orthorhombic Zn3Sr4Si in Pmm2 by r2SCAN -> formation energy -0.3 eV per atom
hexagonal Sn2Cu4Sc3 in P-62m by r2SCAN -> formation energy -0.4 eV per atom
orthorhombic ZnPbSiO4 in Pna21 by r2SCAN -> formation energy -2.2 eV per atom
monoclinic Pt3Ni4Fe in C2/m by r2SCAN -> formation energy -0.1 eV per atom
monoclinic SrK2Br2Cl2 in C2/m by r2SCAN+rVV10 -> formation energy -2.3 eV per atom
tetragonal GdCs3F6 in I4/m by r2SCAN -> formation energy -3.5 eV per atom
La8CoRuPd2 in P2/m by r2SCAN -> formation energy -0.3 eV per atom
Ni2FeSi in P4/mmm by r2SCAN -> formation energy -0.3 eV per atom
trigonal BaCrP2O8 in P-3 by r2SCAN+U -> formation energy -2.7 eV per atom
monoclinic PbRb2Cl4F2 in C2/m by r2SCAN+rVV10 -> formation energy -2.0 eV per atom
Ba2Pt6GeAs in R-3m by r2SCAN -> formation energy -0.7 eV per atom
tetragonal Au2NiSc in I-4m2 by r2SCAN -> formation energy -0.5 eV per atom
CsGd(CO3)2 in P-1 by r2SCAN -> formation energy -2.3 eV per atom
triclinic C15H13Br2MnN3 in P-1 by r2SCAN+rVV10 -> formation energy -0.1 eV per atom
orthorhombic PdLiGeO4 in Imma by r2SCAN -> formation energy -1.5 eV per atom
NbV2Al in P4/mmm by r2SCAN -> formation energy -0.2 eV per atom
trigonal MoNpNaO6 in P-31c by r2SCAN -> formation energy -2.5 eV per atom
monoclinic Al3O4F in Cc by r2SCAN -> formation energy -3.3 eV per atom
monoclinic HfAg3F9 in Cc by r2SCAN -> formation energy -2.3 eV per atom
rhombohedral Fe2Cr3Si2 in R3m by r2SCAN -> formation energy -0.1 eV per atom
tetragonal Ni3B in I-4 by r2SCAN -> formation energy -0.2 eV per atom; vs measured: Ni3B (orthorhombic, Pnma): formation enthalpy -88.9 kJ/mol (298 K)
monoclinic C4H10N4S2 in P21/c by r2SCAN+rVV10 -> formation energy -0.2 eV per atom
monoclinic RhCuBi2O6 in P21/c by r2SCAN -> formation energy -1.0 eV per atom
monoclinic AlZn2Cu7La2 in P2/m by r2SCAN -> formation energy -0.3 eV per atom
hexagonal Sn2Pd3Ba in P6/mmm by r2SCAN -> formation energy -0.6 eV per atom
tetragonal PdNiSrSb2 in P4/nmm by r2SCAN -> formation energy -0.7 eV per atom
trigonal NbGa2Sr3O9 in P-3m1 by r2SCAN -> formation energy -2.7 eV per atom
monoclinic Ac2PbSi2S8 in Cc by r2SCAN+rVV10 -> formation energy -1.5 eV per atom
orthorhombic Al11Hf4Si in Pmmm by r2SCAN -> formation energy -0.4 eV per atom
YRhAl5 in P4/mmm by r2SCAN -> formation energy -0.7 eV per atom
Sr2Ni7 in R-3m by r2SCAN -> formation energy 0.0 eV per atom
monoclinic C20H12CuN2O4 in C2/c by r2SCAN+rVV10 -> formation energy -0.2 eV per atom